compound  space group  system  method  remark  result
beta-Si3N4  P63/m  interstitial Ti, net spin 2 μB at charge +2 and 3 μB at charge +1  r²SCAN  such values missed their lab check  relaxation energy in charge state +2, from the equilibrium geometry of charge state +1 0.49 eV; S (q = +2, from the q = +1 geometry) 5.3; effective phonon energy at charge +2, +2/+1 configuration coordinate 77 meV; relaxation energy in charge state +1, from the equilibrium geometry of charge state +2 0.48 eV; S (q = +1, from the q = +2 geometry) 5.2; effective phonon energy at charge +1, +2/+1 configuration coordinate 75 meV
diamond cubic Si  Fd-3m  Fe on Si's site, net spin 3 μB at charge +1 and 4 μB at charge 0  r²SCAN  the spin is unsure; such values missed their lab check  relaxation energy in charge state +1, from the equilibrium geometry of charge state 0 0.03 eV; S (q = +1, from the q = 0 geometry) 2.0; effective phonon energy at charge +1, +1/0 configuration coordinate 16 meV; relaxation energy in charge state 0, from the equilibrium geometry of charge state +1 0.04 eV; S (q = 0, from the q = +1 geometry) 2.1; effective phonon energy at charge 0, +1/0 configuration coordinate 19 meV
monoclinic zirconium dioxide  P21/c, No. 14  zirconium-site cobalt (Co_Zr), net spin 5 μB at charge 0 and 4 μB at charge -1  r²SCAN  the spin is unsure; such values missed their lab check  relaxation energy in charge state 0, from the equilibrium geometry of charge state -1 0.62 eV; S (q = 0, from the q = -1 geometry) 13; effective phonon energy at charge 0, 0/-1 configuration coordinate 37 meV; relaxation energy in charge state -1, from the equilibrium geometry of charge state 0 0.67 eV; S (q = -1, from the q = 0 geometry) 14; effective phonon energy at charge -1, 0/-1 configuration coordinate 37 meV
monoclinic hafnia  P21/c, No. 14  hydrogen interstitial (H_i), net spin 0 μB at charge +1 and 1 μB at charge 0, in a metastable form at charge 0  HSE  one charge is never the lowest (negative U); from an extrapolated curve; such values missed their lab check  relaxation energy in charge state 0, from the equilibrium geometry of charge state +1 0.75 eV; S (q = 0, from the q = +1 geometry) 19